Computed values

Task: estimate the r2SCAN+rVV10 result for the etch step (*O)2(*SiH)SiH + F2(g) → (*O)2SiHF + *SiHF (F2 breaking the Si-Si dimer bond; O inserted in two of its back bonds) on Si(100)-(2×1), with one H on each dimer atom (1.18 nm² cell).
Answer: zero-point correction to the reaction energy (from the separated reactants to the product) 0.10 eV